crystal & symmetry & case & functional & remark & formation energy [eV per atom] \\
\hline
K$_2$PtH$_6$ & Fm$\bar{3}$m & - & PET-OMat-S (machine-learned potential) & - & -0.43 \\
AlTaO$_4$ & Cmc2$_1$ & - & GGA-PBE & - & -2.70 \\
HfTi$_3$AlN$_3$ & P$\bar{3}$m1 & - & PET-OMat-S (machine-learned potential) & - & -1.45 \\
Cd2 Hg2 S1 Se1 Te2 & Pmm2 & - & PBE+D3(BJ) & - & -0.29 \\
ordered Ta$_{0.5}$Nb$_{0.5}$Ru & P4mm & - & r²SCAN & - & -0.32 \\
GaAl$_2$As$_3$ & Cm & Cm-type order, 39% pairs of dissimilar atoms & r²SCAN & - & -0.57 \\
GaB$_3$N$_3$P & P3m1 & - & PBE+D3(BJ) & - & 0.09 \\
TaTi$_3$Si$_3$Ge & Pm & - & LAK & doubtful: it includes the strain energy of another functional's geometry & -0.59 \\